First-principles data

Q: What does PET-OMat-S (machine-learned potential) give for Ni2PtGe4 [R-3m, rhombohedral] (-1.2% (0001) biaxial strain)?
A: The volume is 15.4 Å^3/atom.

Q: What does MACE-MPA-0 (machine-learned potential) give for GaIn5P3As3 [Cm, monoclinic]?
A: The lowest zone-centre optic mode frequency (negative when imaginary) is 47.63 cm⁻¹.

Task: estimate the optB88-vdW result for GaZr2B [R-3m, rhombohedral] (+1% (11-20) biaxial strain).
Answer: density of states within about 0.2 eV of the Fermi energy 0.524 states/eV per atom and Fermi velocity averaged over the Fermi surface 4.195 10⁵ m/s

Q: What does WC give for TiMo5Ge2 [P-4m2] (at 12 GPa)?
A: The density of states within about 0.2 eV of the Fermi energy is 0.449 states/eV per atom.

Q: What does SCAN give for CoRu [R-3m] (at 9 GPa)?
A: The computed bandgap energy is 0.00 eV.

Q: What does r²SCAN give for Mg5PbSe6 [C2/m, monoclinic]?
A: The hole effective mass m_h* harmonically averaged over directions is 0.649 m0, the Voigt–Reuss–Hill shear modulus is 38.53 GPa, the isotropic Young's modulus in the Voigt–Reuss–Hill (VRH) scheme is 95.99 GPa, the VRH Poisson's ratio is 0.246 and the v_L (polycrystal) is 4.763 km/s.

Task: estimate the MS1 result for AlAuNb [P63/mmc, hexagonal].
Answer: enthalpy of formation -0.44 eV/atom

Q: What does GGA-PBEsol give for Bi2PbO6 [P-31m, trigonal] (same cell size and shape as CaBi2O6)?
A: The Voigt–Reuss–Hill shear modulus is 38.69 GPa, the isotropic Young's modulus in the Voigt–Reuss–Hill (VRH) scheme is 104.5 GPa, the single-crystal elastic constant C11 is 220.0 GPa, the single-crystal elastic constant C12 is 137.0 GPa and the single-crystal elastic constant C13 is 88.80 GPa.

Q: What does r²SCAN+rVV10 give for ZnPd2CoSc4 [R-3m, rhombohedral]?
A: The volume is 17.1 Å^3/atom.

Task: estimate the LDA result for ZnTlSbBr6 [P312, trigonal] (same cell size and shape as TlCdSbBr6).
Answer: hole effective mass m_h* harmonically averaged over directions 3.082 m0

Task: estimate the HSE06+D3(BJ) result for Ga4N2PAs [Pmm2, orthorhombic] (remark: doubtful).
Answer: computed minimum vertical band gap 0.276 eV

Task: estimate the r²SCAN+D3(BJ) result for CFN [Pmmn, orthorhombic] (at 1.5 GPa).
Answer: electron band mass 0.66 m0

Q: What does PET-OMat-S (machine-learned potential) give for ScPtCuIn [F-43m]?
A: The lowest zone-centre optic mode frequency (negative when imaginary) is 68.94 cm⁻¹.

Q: What does LDA (VWN) give for Cd2Au [Immm, orthorhombic]?
A: The density of states within about 0.2 eV of the Fermi energy is 0.294 states/eV per atom and the Fermi velocity averaged over the Fermi surface is 12.58 10⁵ m/s.

Task: estimate the r²SCAN result for AuAgCaSiTe3Se [P1, triclinic].
Answer: electron band mass 0.46 m0

Q: What does r²SCAN give for SnPdAg [F-43m, cubic] (same cell size and shape as AgAuSn)?
A: The average nearest-neighbour interatomic distance is 2.793 Å and the average distance from the Pd site to its 8 nearest neighbors is 2.793 Å.

Q: What does HISS give for C7H9NO2Se [P1, triclinic] (same cell size and shape as C7H9NO2S) (remark: doubtful)?
A: The electron band mass is 2.13 m0.

Q: What does rSCAN give for ZrSnO3 [P4mm, tetragonal] (-0.5% uniaxial deformation along [110])?
A: The volume is 14.4 Å^3/atom.

Task: estimate the GGA-PBEsol result for Cu2SrO3 [Cmmm, orthorhombic].
Answer: density of states within about 0.2 eV of the Fermi energy 0.312 states/eV per atom

Task: estimate the HSE result for SnPbK2GeS4 [Cm, monoclinic].
Answer: strong-absorption edge at α = 10 × 10⁴ cm⁻¹ 1.861 eV, R at 589 nm 29.05 %, RI at 589 nm 3.128, k (589 nm) 0.770, RI at 193 nm 1.399 and k (193 nm) 2.207

Q: What does GGA-PBEsol give for InBa2Te4 [P21/m, monoclinic]?
A: The density of states within about 0.4 eV of the Fermi energy is 0.083 states/eV per atom.

Task: estimate the r²SCAN result for IrCo2AgAl4 [R-3m].
Answer: density of states within about 0.2 eV of the Fermi energy 0.657 states/eV per atom

Task: estimate the r²SCAN result for Fe11Si5 [Pm-3m, cubic].
Answer: unit-cell edge length a 5.535 Å, density ρ 7.389 g cm⁻³ and average nearest-neighbour interatomic distance 2.383 Å

Q: What does SOGGA11 give for CdZn3Ca3 [Imm2, orthorhombic] (remark: doubtful: it includes the strain energy of another functional's geometry)?
A: The enthalpy of formation is -0.24 eV/atom.